Formula, Space group, Method, Bulk elastic modulus [GPa]
SiGeCOS, "Cc, no. 9", MACE-MPA-0 (machine-learned potential), 46